Crystal	Symmetry	System	Method	Remark	Result
BaRhPtIn₂ (100) surface	P4/nmm	7.0 Å slab	DFT (r2SCAN)	-	vacuum work function 3.59 eV
BaN₃Cl	P2₁/m	neutral N vacancy defect (2-fold site), supercell size: 30 atoms	r2SCAN+rVV10	-	total spin magnetic moment of the cell 1 μB
SrAu₄ZnIn (100) surface	I-4m2	3.5 Å slab	DFT (r2SCAN)	doubtful	N(E) within ~0.2 eV of EF 0.321 states/eV per atom
IrAl₃ (100) surface	P4₂/mnm	9.8 Å slab	r2SCAN+D3(BJ)	-	vacuum work function 4.55 eV